Compound  System  Theory  Remark  Result
the reaction Ru(CH2CHCH2)2(cod)* → Ru(CH2CHCH2)2* + cod* on Ru(0001)  cod: 1,5-cyclooctadiene  optB88-vdW//rev-vdW-DF2  this method puts whole depositions too far uphill  ΔE of reaction with adsorbates at infinite separation -2.05 eV
reaction Mo(C6H6)* → Mo(cyclo[CCHCHCHCHCH])* + H* on Mo(110)  -  optB88-vdW//rev-vdW-DF2  this method puts whole depositions too far uphill  ΔE of reaction with adsorbates at infinite separation -0.37 eV
hydroxylated (101) face of α-cristobalite (SiO$_{2}$) bearing 4.9 Q³ silanols per nm²  etch step (*O)3Hf(OH) + HF(g) → (*O)3HfF + H2O(g) (HF replacing OH; Hf in place of the reacting Si atom), 1.63 nm² cell  r²SCAN+rVV10  not checked against measurements  relative energy of the separated products (separated reactants = 0) -0.48 eV; E(adsorbed products) − E(separated reactants) -1.22 eV; desorption energy E$_{des}$ of the volatile product 0.74 eV
CH$_{2}$OH(a) → CHOH(a) + H(a) on TiN(100)-N/Ti  -  optB88-vdW//rev-vdW-DF2  not checked against measurements  ΔE of reaction with adsorbates at infinite separation 1.18 eV